First-principles data

## TlCdZrF$_{7}$ in Cmcm, indium dopant on a cadmium site, 1 out of 4
DFT (PBEsol) results
substitution energy: 0.9 eV

## BaAu$_{2}$Sn in R$\bar{3}$m, zinc dopant on a gold site, 1 out of 16
DFT (PBEsol) results
substitution energy: 0.4 eV